Computed values

At the r2SCAN+rVV10 level, amorphous SiZrOx (Si:Zr = 93:7) (remark: a learned potential made the glass; this method failed its lab check; its conductivities tend to be low) shows a thermal conductivity at 100 K from Allen-Feldman theory of 0.446 W m⁻¹ K⁻¹, a thermal conductivity at 150 K from Allen-Feldman theory of 0.612 W m⁻¹ K⁻¹, a thermal conductivity at 200 K from Allen-Feldman theory of 0.727 W m⁻¹ K⁻¹, a thermal conductivity at 250 K from Allen-Feldman theory of 0.811 W m⁻¹ K⁻¹, a thermal conductivity at 400 K from Allen-Feldman theory of 0.961 W m⁻¹ K⁻¹ and a thermal conductivity at 500 K from Allen-Feldman theory of 1.02 W m⁻¹ K⁻¹.

At the r2SCAN+rVV10 level, amorphous Hf₀.₅₂Al₀.₄₈Ox (remark: a learned potential made the glass) shows an electronic contribution to the dielectric constant of 3.76 and a static permittivity ε_s of 14.4.